Lu2Br5 [P2_1/m], ε_[010] = -3%, uniaxial
functional: r²SCAN+SOC
remark: doubtful: the average over energy may be far from the value at the Fermi level itself, and can even change the other way
D(E) averaged from about 0.4 eV below to about 0.4 eV above EF: 0.353 states/eV per atom

Mn5Pt [Cmmm]
functional: HSE
D(E) averaged from about 0.4 eV below to about 0.4 eV above EF: 0.372 states/eV per atom
maximum local spin moment: 3.996 μB

ZrCrSi4C6 [Pmm2], -3% uniaxial strain along [001], other dimensions held
functional: SCAN
D(E) averaged from about 0.4 eV below to about 0.4 eV above EF: 0.138 states/eV per atom
spin polarisation in the vicinity of the Fermi level: 54.41 %
maximum local spin moment: 2.042 μB

FeBi2 [I4/mcm], parallel (FM) spin order
functional: rev-vdW-DF2
D(E) averaged from about 0.4 eV below to about 0.4 eV above EF: 0.944 states/eV per atom
spin polarisation in the vicinity of the Fermi level: -62.87 %
maximum local spin moment: 2.394 μB

ordered Mg0.5Cd0.5B2 [Pmmm]
functional: BLYP
D(E) averaged from about 0.4 eV below to about 0.4 eV above EF: 0.202 states/eV per atom

Cu2Cr3NbS8 [R-3m]
functional: r²SCAN
D(E) averaged from about 0.4 eV below to about 0.4 eV above EF: 0.203 states/eV per atom
spin polarisation in the vicinity of the Fermi level: 19.77 %
Hill-averaged shear modulus GH: 42.21 GPa
VRH Young's modulus: 110.6 GPa
elastic tensor component C11: 159.5 GPa
elastic tensor component C12: 73.43 GPa

HfMoZr4N6 [Pm], +2.4% uniaxial strain along [001]
functional: HLE17
D(E) averaged from about 0.4 eV below to about 0.4 eV above EF: 0.357 states/eV per atom

GaAl5N5Sb [P3m1]
functional: rev-vdW-DF2
D(E) averaged from about 0.4 eV below to about 0.4 eV above EF: 0.101 states/eV per atom